Computed values

crystal; case; theory; remark; net magnetic moment (spin only) in charge state +1 [μ_B]; shortest bond length of the S atom, to Si, charge state +1 [Å]; IAO charge on the sulfur atom (q = +1) [e]
Si dangling bond (backed by two O and one Si) with added S near the interface of SiO2 on Si(110); z = 1.4 Å into amorphous SiO2, with z = 0 at interface 1; HSE06; "one site in one model; the passivant also bonds to other atoms"; 0.00; 2.179; -0.24